First-principles data

r2SCAN+rVV10 run on bare silicon (001) surface with a 2×1 reconstruction, gain peak (mostly the Si-H stretch of SiH2 bonded to C and Ge) in the infrared difference spectrum (after less before, reacting groups only, field normal to the surface, 20 cm-1 line width) of the step SiH3CH3(g) → SiH2CH3* + H* (at the two atoms of one dimer (bare Si and bare Ge)), lateral cell size 2.4 nm² (remark: not checked against measurements; this method's intensities are noisy on Si and Ge, and weak ones by twofold or more; the product may have lower forms) finished: infrared intensity per cell of a single line as high as the gain peak = 27 km/mol
r2SCAN+rVV10 run on (101) surface of α-cristobalite SiO2 with 4.9 Q³ silanols/nm², gain peak (mostly the antisymmetric N-H stretch of NH2 bonded to Hf) in the infrared difference spectrum (after less before, reacting groups only, field normal to the surface, 20 cm-1 line width) of the step O-HfCl3* + NH3 → O-HfCl2(NH2)* + HCl (earlier: HfCl4 binds at O-H and loses Cl as HCl), lateral cell size 1.6 nm² (remark: not checked against measurements; the product may have lower forms) finished: infrared intensity per cell of a single line as high as the gain peak = 7.9 km/mol
r2SCAN+rVV10 run on (0001)-oriented β-Si3N4 with 6.0 NH2 and 6.0 NH surface species per nm², gain peak (mostly the rock of CH3 bonded to O) in the infrared difference spectrum (after less before, reacting groups only, field normal to the surface, 20 cm-1 line width) of the step N-H* + Hf(OMe)4 → N-Hf(OMe)3* + MeOH, lateral cell size 1.5 nm² (remark: not checked against measurements; the product may have lower forms) finished: infrared intensity per cell of a single line as high as the gain peak = 49 km/mol
r2SCAN+rVV10 run on (110)-oriented germanium with hydrogen surface termination outside the reaction site, gain peak (mostly the Ge-H stretch of GeH bonded to four Ge) in the infrared difference spectrum (after less before, reacting groups only, field normal to the surface, 20 cm-1 line width) of the step GeH3* → GeH* + H2(g) (at two bonded surface atoms (Ge-GeH3 and Ge-H)), lateral cell size 1.4 nm² (remark: not checked against measurements; this method's intensities are noisy on Si and Ge, and weak ones by twofold or more; the product may have lower forms) finished: infrared intensity per cell of a single line as high as the gain peak = 2.1 km/mol